## AlN (amorphous), reaction Al-N + NH3 → Al-NH2 + H-N of one molecule with one Al-N bond, on average for 3 bonds taken as representative
r2SCAN on r2SCAN+rVV10 geometries results
remark: the same calculation in r2SCAN+rVV10 missed its lab check on reaction energies; a learned potential made the glass; the search is unsure in glasses with a metal; many such bonds gave no path; at some sites the attacked bond doesn't fully break; at some sites it includes a lasting rearrangement of the glass
overall reaction energy from the free gas molecule and guest-free glass to the product (negative if downhill): 2.51 eV

## dissociation of adsorbed CH2N into adsorbed HCN and H on W(110)
r2SCAN+rVV10//rev-vdW-DF2 results
remark: not checked against measurements
reaction energy with each species adsorbed separately: -1.12 eV

## methylated amorphous SiO2 (a model of SiOCH), with 2.8 Si-CH3 and 1.4 OH per nm², reaction C-H* + RuO4 → C-(RuO4·H)* at a full inhibitor layer of 1,3-dimethylimidazol-2-ylidene (bound by IMe + H* → C5H9N2*; 0.7 per nm²), 1.45 nm² cell
optB88-vdW//r2SCAN+rVV10 results
remark: not checked against measurements; one patch of a glass that a learned potential made; the slab may have a lower form
final-state energy with products adsorbed, relative to reactants at infinite separation: -0.81 eV

## dissociation of adsorbed CH3CO into adsorbed CH3C and O on Ru(10-11)
RPBE//rev-vdW-DF2 results
remark: not checked against measurements
reaction energy with each species adsorbed separately: -1.14 eV

## IrCl(CO)3(a) + SiCl3(a) → Ir(CO)3(a) + SiCl4(a) step at the silicon-terminated (011) plane of IrSi (indexed with b < a < c)
optB88-vdW//rev-vdW-DF2 results
remark: this method puts whole depositions too far uphill
reaction energy with each species adsorbed separately: 0.87 eV

## Mo–ring bond cleavage in Mo(cyclo[CCHCHCHCHCH])(C6H6)* on Mo(110) to give adsorbed Mo(C6H6) and adsorbed cyclo[CCHCHCHCHCH]
rev-vdW-DF2 results
remark: this method puts whole depositions too far uphill
reaction energy with each species adsorbed separately: 0.30 eV

## cleavage of surface-bound SiF into adsorbed F and Si atoms on the Ni/Si-terminated (111) facet of NiSi
RPBE//rev-vdW-DF2 results
remark: not checked against measurements
reaction energy with each species adsorbed separately: -0.36 eV

## dissociation of adsorbed SiHCl3 into adsorbed SiHCl2 and Cl on Ni(111)
optB88-vdW//rev-vdW-DF2 results
remark: not checked against measurements
reaction energy with each species adsorbed separately: -1.29 eV

## 2×1 reconstruction of the clean Si(001) surface, reaction AsH3(g) → AsH2* + H* (dissociative adsorption; AsH2 goes to the Si atom and H to the P atom) at the two atoms of one dimer (bare Si and bare P), 2.36 nm² supercell
RPBE//r2SCAN+rVV10 results
remark: not checked against measurements
reaction energy ΔE, separated reactants → product: -1.13 eV

## cleavage of chlorine from surface-bound SiCl3I, with SiCl2I and Cl both staying adsorbed, on tetragonal WSi2(112) terminated by silicon
r2SCAN+rVV10//rev-vdW-DF2 results
remark: not checked against measurements
reaction energy with each species adsorbed separately: -1.70 eV

## NH2/NH-terminated amorphous Si3N4 (4.3 NH2/nm², 4.3 NH/nm²), reaction [C5H7O2]* + HfCp2Cl2 → Cl* + [C5H7O2]Hf(C5H5)2Cl (HfCp2Cl2 = dichlorobis(cyclopentadienyl)hafnium) at a full inhibitor layer of acetylacetone (enol) (bound by Hacac + NH2* → C5H7O2* + NH3; 3.4 per nm²), less one molecule per cell,, surface cell area 1.16 nm²
ωB97M-V//r2SCAN+rVV10 results
remark: not checked against measurements; a spectator ligand has slipped on or left its metal; its edge-sharing tetrahedra may be unusually reactive; one patch of a glass that a learned potential made; the slab has a lower form
final-state energy with products adsorbed, relative to reactants at infinite separation: -0.29 eV

## GeO2 (amorphous), reaction Ge-O + H2 → Ge-H + H-O of one molecule with one Ge-O bond, one representative site, d(Ge–O) = 1.76 Å, ∠Ge–O–Ge = 126°, attacked Ge bound to 4 O, leaving O to 2 Ge
r2SCAN+rVV10 results
remark: this method missed its lab check on reaction energies; a learned potential made the glass; reducing the cations instead may be far more favourable
overall reaction energy from the free gas molecule and guest-free glass to the product (negative if downhill): 0.48 eV